Within LAK + Boltzmann transport, bcc W(100) with one surface W vacancy per cell (slab cell with in-plane area A = 161 Å^2) (remark: the same calculation in r2SCAN missed its lab check; the bare face reconstructs in this cell) is found to have a non-specularity 1 − p of electron scattering (0 if specular) of 0.626, an excess resistivity × film thickness per surface, thick-film limit of 14.36 μΩ cm nm, a defect cross-section for diffuse scattering of 42.4 Å² and a defect-induced increase in the resistivity-thickness product, scaled to a defect density of 1 nm⁻² of 9.71 μΩ cm nm.

fcc Ir(111) with one adsorbed F atom per cell (102 Å² surface cell) was studied in PBEsol + Boltzmann transport (remark: the same calculation in r2SCAN missed its lab check), where its non-specularity 1 − p of electron scattering (0 if specular) equals 0.627, its excess resistivity × film thickness per surface, thick-film limit equals 3.68 μΩ cm nm, its defect cross-section for diffuse scattering equals 9.4 Å² and its defect-induced increase in the resistivity-thickness product, scaled to a defect density of 1 nm⁻² equals 0.55 μΩ cm nm.

L12 Al3Li(111) under a thin melt-quenched Al2O3 layer (layer with 50 atoms nm⁻², mean of 2 structures, cell cross-section 111 Å²) was studied in r²SCAN + Boltzmann transport (remark: this method missed its lab check on pure metals; a learned potential made the layer), where its non-specularity 1 − p of electron scattering (0 if specular) equals 0.885 and its excess resistivity × film thickness per surface, thick-film limit equals 12.81 μΩ cm nm.

Within LAK + Boltzmann transport, Mo/Si-terminated A15 Mo3Si(100) under a thin melt-quenched SiO2 layer (layer with 38 atoms nm⁻², mean of 2 structures, cell cross-section 95 Å²) (remark: the same calculation in r2SCAN missed its lab check on pure metals; a learned potential made the layer) is found to have a non-specularity 1 − p of electron scattering (0 if specular) of 0.510, a Δρ·d per surface, thick-film limit, averaged over current directions of 10.28 μΩ cm nm, a surface-scattering resistivity × thickness per surface of a thick film, for transport along the more conductive of two perpendicular surface axes of 9.84 μΩ cm nm and an additional resistivity × thickness (Δρ·t) due to one surface of a thick film, with current flowing along the higher-resistance of two perpendicular surface axes of 10.73 μΩ cm nm.

Within PBEsol + Boltzmann transport, Si-terminated fluorite CoSi2(111) with a flat, clean surface (cut with its top layer 1.53 Å above the next (Si) layer, primitive surface cell) (remark: the same calculation in r2SCAN missed its lab check on pure metals) is found to have a non-specularity 1 − p of electron scattering (0 if specular) of 0.342, an excess resistivity × film thickness per surface, thick-film limit of 6.36 μΩ cm nm, a 1 - p, unrelaxed (0 for a specular surface) of 0.335 and a (ρ_film − ρ_0)·t/2 for a thick film with two identical, totally diffuse surfaces of 18.58 μΩ cm nm.

Within PBEsol + Boltzmann transport, (111)-oriented fluorite-phase NiSi2, terminated by Si, with chlorine deposited at random positions (4.0 at./nm²) and annealed (average of 2 samples, as-cut top layer 0.78 Å above the next (Ni) layer, surface cell area 151 Å²) (remark: the same calculation in r2SCAN missed its lab check on pure metals; the samples are probably one ordered structure) is found to have a non-specularity 1 − p of electron scattering (0 if specular) of 0.567 and an excess resistivity × film thickness per surface, thick-film limit of 16.05 μΩ cm nm.

IrAl(110) surface (CsCl prototype) with one carbon adatom per simulation cell (slab cell with in-plane area A = 101 Å^2) was studied in r²SCAN + Boltzmann transport (remark: this method missed its lab check on pure metals; a wider cell would probably scatter more), where its non-specularity 1 − p of electron scattering (0 if specular) equals 0.322, its Δρ·d per surface, thick-film limit, averaged over current directions equals 14.01 μΩ cm nm, its surface-scattering contribution to the resistivity–thickness product per surface, thick-film limit, current along [001] equals 9.80 μΩ cm nm, its surface-scattering contribution to the resistivity–thickness product per surface, thick-film limit, current along [1-10] equals 18.07 μΩ cm nm, its defect cross-section for diffuse scattering equals 7.5 Å² and its defect-induced increase in the resistivity-thickness product, scaled to a defect density of 1 nm⁻² equals 3.27 μΩ cm nm.

Within LAK + Boltzmann transport, NiSi(010) surface (MnP prototype) with one aluminum adatom per simulation cell (slab cell with in-plane area A = 114 Å^2) (remark: the same calculation in r2SCAN missed its lab check on pure metals) is found to have a non-specularity 1 − p of electron scattering (0 if specular) of 0.746, a Δρ·d per surface, thick-film limit, averaged over current directions of 16.23 μΩ cm nm, a surface-scattering contribution to the resistivity–thickness product per surface, thick-film limit, current along [100] of 12.84 μΩ cm nm, a surface-scattering contribution to the resistivity–thickness product per surface, thick-film limit, current along [001] of 19.63 μΩ cm nm, a defect cross-section for diffuse scattering of 39.5 Å² and a defect-induced increase in the resistivity-thickness product, scaled to a defect density of 1 nm⁻² of 8.59 μΩ cm nm.

Within LAK + Boltzmann transport, MnP-type PtSi(010) with one adsorbed H atom per cell (134 Å² surface cell) (remark: the same calculation in r2SCAN missed its lab check on pure metals) is found to have a non-specularity 1 − p of electron scattering (0 if specular) of 0.556, a Δρ·d per surface, thick-film limit, averaged over current directions of 15.93 μΩ cm nm, a surface-scattering contribution to the resistivity–thickness product per surface, thick-film limit, current along [100] of 17.12 μΩ cm nm, a surface-scattering contribution to the resistivity–thickness product per surface, thick-film limit, current along [001] of 14.74 μΩ cm nm, a defect cross-section for diffuse scattering of 31.7 Å² and a defect-induced increase in the resistivity-thickness product, scaled to a defect density of 1 nm⁻² of 9.08 μΩ cm nm.

Al-terminated Os2Al3-type Os2Al3(001) with a flat, clean surface ((Os) subsurface layer 1.26 Å below the top layer as cut, p(1×1) cell) was studied in r²SCAN + Boltzmann transport (remark: this method missed its lab check on pure metals), where its non-specularity 1 − p of electron scattering (0 if specular) equals 0.006, its excess resistivity × film thickness per surface, thick-film limit equals 0.07 μΩ cm nm, its 1 - p, unrelaxed (0 for a specular surface) equals 0.002 and its (ρ_film − ρ_0)·t/2 for a thick film with two identical, totally diffuse surfaces equals 11.16 μΩ cm nm.

hcp Ru(0001) roughened by a compact island of about half a monolayer of its own atoms (slab cell with in-plane area A = 101 Å^2) was studied in PBEsol + Boltzmann transport (remark: the same calculation in r2SCAN missed its lab check), where its non-specularity 1 − p of electron scattering (0 if specular) equals 0.719 and its excess resistivity × film thickness per surface, thick-film limit equals 5.17 μΩ cm nm.

Within LAK + Boltzmann transport, Pd/Si-terminated Fe2P-type Pd2Si(0001) with a flat, clean surface (cut with its top layer 1.75 Å above the next (Pd/Si) layer, termination variant 1, 145 Å² surface cell) (remark: the same calculation in r2SCAN missed its lab check on pure metals) is found to have a non-specularity 1 − p of electron scattering (0 if specular) of 0.058, an excess resistivity × film thickness per surface, thick-film limit of 2.81 μΩ cm nm, a 1 - p, unrelaxed (0 for a specular surface) of 0.100 and a (ρ_film − ρ_0)·t/2 for a thick film with two identical, totally diffuse surfaces of 48.09 μΩ cm nm.

Within LAK + Boltzmann transport, face-centered cubic Cu(100) coated with a thin melt-quenched SiC film (layer with 45 atoms nm⁻², mean of 2 structures, cell cross-section 102 Å²) (remark: the same calculation in r2SCAN missed its lab check; a learned potential made the layer) is found to have a non-specularity 1 − p of electron scattering (0 if specular) of 0.969 and an excess resistivity × film thickness per surface, thick-film limit of 11.05 μΩ cm nm.

Within r²SCAN + Boltzmann transport, Al-terminated θ-CuAl2(001) under a thin melt-quenched Al2O3 layer (layer with 49 atoms nm⁻², mean of 2 structures, cell cross-section 144 Å²) (remark: this method missed its lab check on pure metals; a learned potential made the layer) is found to have a non-specularity 1 − p of electron scattering (0 if specular) of 0.736 and an excess resistivity × film thickness per surface, thick-film limit of 14.64 μΩ cm nm.

Within LAK + Boltzmann transport, Si-terminated fluorite NiSi2(111) under a thin melt-quenched Al2O3 layer (capping layer with 50 atoms per nm², sample mean (N = 2), cut leaving 0.78 Å from the top plane to the (Ni) plane just below, surface cell A = 151 Å²) (remark: the same calculation in r2SCAN missed its lab check on pure metals; a learned potential made the layer) is found to have a non-specularity 1 − p of electron scattering (0 if specular) of 0.678 and an excess resistivity × film thickness per surface, thick-film limit of 21.25 μΩ cm nm.

bcc Mo(211) roughened by a compact island of about half a monolayer of its own atoms (slab cell with in-plane area A = 146 Å^2) was studied in LAK + Boltzmann transport (remark: the same calculation in r2SCAN missed its lab check), where its non-specularity 1 − p of electron scattering (0 if specular) equals 0.763, its Δρ·d per surface, thick-film limit, averaged over current directions equals 9.05 μΩ cm nm, its surface-scattering contribution to the resistivity–thickness product per surface, thick-film limit, current along [1-1-1] equals 7.94 μΩ cm nm and its surface-scattering contribution to the resistivity–thickness product per surface, thick-film limit, current along [01-1] equals 10.16 μΩ cm nm.